1. Mn4FeCo3 (space group Immm): r²SCAN elastic constant C44 64.9 GPa, elastic constant C55 134 GPa, elastic constant C66 127 GPa
2. Y2IrTe (space group R-3m): r2SCAN+rVV10 elastic constant C11 124 GPa, elastic constant C12 45.9 GPa, elastic constant C13 59.2 GPa, elastic constant C33 128 GPa, elastic constant C44 46.2 GPa, elastic constant C14 19.6 GPa
3. K2CoSe2 (space group Ibam): r2SCAN+rVV10 elastic constant C44 5.4 GPa, elastic constant C55 13.4 GPa, elastic constant C66 8.9 GPa
4. C20H31N8O11V3Zn2 (space group P1): r2SCAN+rVV10 elastic constant C44 10.3 GPa, elastic constant C55 12.2 GPa, elastic constant C66 6.6 GPa, elastic constant C14 -2.2 GPa, elastic constant C15 0.1 GPa, elastic constant C16 -3.1 GPa
5. Sc3AsTe2 (space group C2/c): r²SCAN elastic constant C44 55.5 GPa, elastic constant C55 54.8 GPa, elastic constant C66 41.7 GPa, elastic constant C15 -12.1 GPa, elastic constant C25 17.5 GPa, elastic constant C35 2.4 GPa
6. 3R-gallium(II) selenide: r2SCAN+rVV10 elastic constant C11 105 GPa, elastic constant C12 27.1 GPa, elastic constant C13 10.4 GPa, elastic constant C33 32.5 GPa, elastic constant C44 9.9 GPa, elastic constant C14 2.7 GPa
7. alpha-mercurous molybdate: r2SCAN+rVV10 elastic constant C44 12.7 GPa, elastic constant C55 55.2 GPa, elastic constant C66 5.9 GPa, elastic constant C15 31.6 GPa, elastic constant C25 13.5 GPa, elastic constant C35 51.8 GPa
8. praseodymium oxybromide (space group P4/nmm): r²SCAN elastic constant C11 136 GPa, elastic constant C12 43.4 GPa, elastic constant C13 32.2 GPa, elastic constant C33 16.9 GPa, elastic constant C44 30.7 GPa, elastic constant C66 53.6 GPa
9. C22H24O16Pr2 (space group P-1): r2SCAN+rVV10 elastic constant C24 1.3 GPa, elastic constant C25 -0.9 GPa, elastic constant C26 8.3 GPa, elastic constant C34 -7.6 GPa, elastic constant C35 -1.6 GPa, elastic constant C36 2.9 GPa
10. LiBeN (space group P21/c): r²SCAN elastic constant C46 -40.2 GPa
11. Mg5ZnGa (space group P4/mmm): r²SCAN elastic constant C11 69.6 GPa, elastic constant C12 28.3 GPa, elastic constant C13 35.3 GPa, elastic constant C33 58.8 GPa, elastic constant C44 26.5 GPa, elastic constant C66 27.0 GPa
12. Ba2PdCuAl4 (space group Amm2): r²SCAN elastic constant C44 22.0 GPa, elastic constant C55 21.6 GPa, elastic constant C66 51.0 GPa
13. Ru2Rh4Pd (space group R-3m): r²SCAN elastic constant C11 530 GPa, elastic constant C12 175 GPa, elastic constant C13 140 GPa, elastic constant C33 520 GPa, elastic constant C44 118 GPa, elastic constant C14 31.9 GPa
14. BaMg10Al2 (space group Fmmm): r²SCAN elastic constant C44 41.0 GPa, elastic constant C55 26.6 GPa, elastic constant C66 28.9 GPa
15. Ba2SrU3N8 (space group R3m): r²SCAN elastic constant C11 192 GPa, elastic constant C12 106 GPa, elastic constant C13 30.2 GPa, elastic constant C33 97.0 GPa, elastic constant C44 21.8 GPa, elastic constant C14 13.3 GPa
16. C24H14O4 (space group P-1): r2SCAN+rVV10 elastic constant C24 -1.8 GPa, elastic constant C25 0.6 GPa, elastic constant C26 9.3 GPa, elastic constant C34 1.7 GPa, elastic constant C35 5.3 GPa, elastic constant C36 -0.6 GPa